{"compound": "CdCl2", "system": "sheet", "method": "SCAN", "remark": "without LO-TO splitting", "maximum zone-center phonon frequency (no LO-TO splitting) [1/cm]": 214}
{"compound": "La₃InSi", "space_group": "Pm3̄m, #221", "method": "PBE", "remark": "without LO-TO splitting", "maximum zone-center phonon frequency (no LO-TO splitting) [1/cm]": 271}
{"compound": "SnSi4Ge5", "space_group": "I-4m2", "method": "r²SCAN", "remark": "without LO-TO splitting", "maximum zone-center phonon frequency (no LO-TO splitting) [1/cm]": 402}
{"compound": "ordered In₀.₅Ga₀.₅Se", "space_group": "R3m, #160", "system": "ε_[11̄00] = +4.5%, uniaxial", "method": "rev-vdW-DF2", "remark": "without LO-TO splitting", "maximum zone-center phonon frequency (no LO-TO splitting) [1/cm]": 249}
{"compound": "CsGaBrF₂", "space_group": "Imm2, #44", "method": "PBE", "remark": "without LO-TO splitting", "maximum zone-center phonon frequency (no LO-TO splitting) [1/cm]": 581}
{"compound": "TiNiSi₂", "space_group": "P4/mmm, #123", "system": "(001) plane strained biaxially by +1.5%", "method": "LDA", "remark": "without LO-TO splitting", "maximum zone-center phonon frequency (no LO-TO splitting) [1/cm]": 420}
{"compound": "TiGeO₄", "space_group": "Cmmm, #65", "method": "rigid-ion Morse (force field)", "remark": "without LO-TO splitting", "maximum zone-center phonon frequency (no LO-TO splitting) [1/cm]": 929}
{"compound": "Li₃In", "space_group": "I4/mmm, #139", "method": "PET-MAD-S 1.6 (machine-learned potential)", "remark": "without LO-TO splitting", "maximum zone-center phonon frequency (no LO-TO splitting) [1/cm]": 363}